First-principles data

With r²SCAN on HSE06 geometries, we obtain for a pair made of an yttrium-on-aluminum substitution and a native oxygen interstitial (Y_Al–O_i) in α-aluminium oxide (R-3c, rhombohedral) (charge +1, spin 1/2, about C1 symmetry, nucleus: O with 4 Al at 1.86 to 2.03 Å, 2.33 Å from the atom with the most spin) (remark: in a test radical the isotropic part was over 25% off the all-electron value) an isotropic ¹⁷O hyperfine coupling a of -26.6 MHz and an axial ¹⁷O hyperfine coupling b (A∥ = a + 2b) of -20.6 MHz.
With DD-PBE0 on HSE06 geometries, we obtain for an osmium-on-hafnium substitution (OsHf) in baddeleyite-type hafnium dioxide (charge +3, spin 1/2, about C1 symmetry, nucleus: O with 1 Os at 1.84 Å and 2 Hf at 2.31 Å, 1.84 Å from the atom with the most spin) an isotropic ¹⁷O hyperfine coupling a of -7.82 MHz, an axial ¹⁷O hyperfine coupling b (A∥ = a + 2b) of -18.7 MHz, a quadrupole coupling eQVzz/h of ¹⁷O of -5.85 MHz and a net spin on the atom (in its Voronoi cell) of 0.105 electrons.
With PBEsol on HSE06 geometries, we obtain for a pair made of a silicon-on-zirconium substitution and an yttrium-on-zirconium substitution (SiZr–YZr) in monoclinic zirconium oxide (charge 0, spin 1/2, about C1 symmetry, nucleus: O with 3 Zr at 2.10 to 2.22 Å and 1 O at 2.18 Å, 2.18 Å from the atom with the most spin) (remark: a lower, rearranged state exists) an isotropic ¹⁷O hyperfine coupling a of -40.6 MHz, an axial ¹⁷O hyperfine coupling b (A∥ = a + 2b) of -53.6 MHz, a quadrupole coupling eQVzz/h of ¹⁷O of -5.74 MHz and a net spin on the atom (in its Voronoi cell) of 0.350 electrons.